Compound	Space group	Case	Method	Result	measured
In2S (indium(I) sulfide)	P-3m1	-	PBEsol	atomic volume 27 Å³ per atom	-
L21 SnNbCo2	-	-	r2SCAN	total magnetic moment per atom 0.7 μB/atom	saturation moment per atom = 0.13 μB (L2_1)
Be2PoTe	I-42d	-	HSE06	total magnetic moment per atom 0.0 μB/atom	-
SnGe2Si3	P-3m1	-	r2SCAN	atomic volume 23 Å³ per atom	-
omeiite (OsAs2)	Pnnm	carriers: electrons	PBEsol, with HSE06's band energies	electron mobility along the highest-mobility axis (full matrix elements) 120 cm² V⁻¹ s⁻¹; n-type weighted mobility μn(md*/m0)^(3/2) 140 cm² V⁻¹ s⁻¹; electron momentum scattering time 37 fs; magnitude of the thermoelectric power α for electron doping of 10¹⁸ cm⁻³ within that model 490 μV/K; percentage of n-type resistivity due to acoustic-phonon scattering, rounded to the nearest 5% 5 %; HSE06 electron DOS effective mass 1.40 m₀	-
BeMgS2	I-42d	-	r2SCAN+rVV10	mass density 2.24 g/cc; decomposition energy ΔEd (compound minus competing phases) 76 meV per atom; cohesive energy per atom 4.36 eV atom⁻¹	-
LaRu2Al2B	P4/mmm	-	r2SCAN	formation enthalpy -0.7 eV atom⁻¹	-
Ga8Bi3Sb5	P1	-	r2SCAN+rVV10	mass density 6.30 g/cc; decomposition energy ΔEd (compound minus competing phases) 5 meV per atom; cohesive energy per atom 2.99 eV atom⁻¹; electronic density of states at the Fermi level N(EF) 0.00 per eV per atom	-
Bi2HfO4S	P4/mmm	-	QSGW with the vertex	bandgap Eg (QSGW + vertex) 2.06 eV; Eg^dir (QSGW + vertex) 2.56 eV	-
(SF3)(BF4)	P21/m	(101) surface	r2SCAN+rVV10	surface energy 0.2 J/m^2	-
Ga4ZnSe5	P3m1	-	HSE06+D3	atomic volume 23 Å³ per atom	-
LiGaAl3P3Se2	Cmc21	-	r2SCANh	ε(0) 8	-